First-principles data

the gas-phase dissociative ionization e⁻ + GeF4(PMe3) → GeF3(PMe3)⁺ (as loosely held pieces) + F + 2 e⁻
functional: PBE0-D3(BJ)//ωB97X-D3(BJ)
remark: not checked against measurements
thermodynamic threshold (T = 0 K): 10.38 eV

gas-phase dissociative ionization e⁻ + NEtMe2 → CH2NMe2 + CH3⁺ + 2 e⁻, parent molecule: ethyldimethylamine
functional: ωB97M-V//ωB97X-D3(BJ)
thermodynamic threshold (T = 0 K): 13.13 eV

gas-phase dissociative ionization e⁻ + CoCp(CO)2 → Co(CO)2⁺ + Cp + 2 e⁻
functional: PBE0-D3(BJ)//ωB97X-D3(BJ)
remark: not checked against measurements
thermodynamic threshold (T = 0 K): 10.23 eV

reaction CClI₃(g) + e⁻ → CI₃⁺(g) + Cl⁻(g) + e⁻
functional: PBE0-D3(BJ)//ωB97X-D3(BJ)
remark: not checked against measurements
thermodynamic threshold (T = 0 K): 6.68 eV

F-loss channel forming MoOF⁻ in DEA to gaseous MoOF₂
functional: PBE0-D3(BJ)//ωB97X-D3(BJ)
remark: not checked against measurements
thermodynamic threshold (T = 0 K): 4.31 eV

gas-phase dissociative electron attachment e⁻ + B(NMe3) → B⁻ + NMe3
functional: PBE0-D3(BJ)//ωB97X-D3(BJ)
remark: not checked against measurements
thermodynamic threshold (T = 0 K): 0.62 eV

the gas-phase dissociative electron attachment e⁻ + SnCl2(AsH3) → SnCl(AsH3)⁻ (as loosely held pieces) + Cl
functional: ωB97M-V//ωB97X-D3(BJ)
remark: not checked against measurements
thermodynamic threshold (T = 0 K): 2.75 eV

dissociative ionization of gaseous SeH(SiH₃) into Se(SiH₃) + H⁺ + 2 e⁻ by electron impact
functional: B2GP-PLYP-D3(BJ)//ωB97X-D3(BJ)
remark: not checked against measurements
thermodynamic threshold (T = 0 K): 16.75 eV

the gas-phase dissociative electron attachment e⁻ + CF3SO3H → CF3SO2⁻ + OH, parent molecule: trifluoromethanesulfonic acid
functional: CCSD(T)//ωB97X-D3(BJ)
remark: not checked against measurements
thermodynamic threshold (T = 0 K): 0.29 eV

gas-phase dissociative electron attachment e⁻ + PtHMe3 → PtMe3 + H⁻
functional: r2SCAN-D4//ωB97X-D3(BJ)
remark: not checked against measurements
thermodynamic threshold (T = 0 K): 1.61 eV

gas-phase electron–HfOI₂ collision process yielding the HfI₂⁺ fragment ion, a neutral O atom and 2 free electrons
functional: ωB97M-V//ωB97X-D3(BJ)
remark: not checked against measurements
thermodynamic threshold (T = 0 K): 14.75 eV

Cl-loss channel forming MoCl⁻ in DEA to gaseous MoCl₂
functional: r2SCAN-D4//ωB97X-D3(BJ)
remark: not checked against measurements; a ground state's spin is unsure
thermodynamic threshold (T = 0 K): 2.79 eV

the gas-phase dissociative electron attachment e⁻ + BH(OtBu) → B(OtBu) + H⁻
functional: r2SCAN-D4//ωB97X-D3(BJ)
remark: not checked against measurements
thermodynamic threshold (T = 0 K): 1.90 eV

the gas-phase dissociative electron attachment e⁻ + InBr3(C2H4) → InBr3⁻ + C2H4
functional: r2SCAN-D4//ωB97X-D3(BJ)
remark: not checked against measurements
thermodynamic threshold (T = 0 K): -2.01 eV

gas-phase dissociative electron attachment e⁻ + Si(nBu)F3 → SiF3⁻ + nBu
functional: ωB97M-V//ωB97X-D3(BJ)
remark: not checked against measurements
thermodynamic threshold (T = 0 K): 1.74 eV

gas-phase dissociative electron attachment e⁻ + AlH(NMe3) → AlH⁻ + NMe3
functional: CCSD(T)//ωB97X-D3(BJ)
remark: not checked against measurements
thermodynamic threshold (T = 0 K): 0.55 eV